Simulation summary

β-ZrF4(100), ligand transfer F* + SiFCl3 → Cl* + SiF2Cl2, which hands Cl to a top Zr atom (originally bonded to 6 F), 1.54 nm² cell by r2SCAN+rVV10 (remark: the product has a lower form) → bond length of the newly formed Cl–Zr bond in the product state 2.34 Å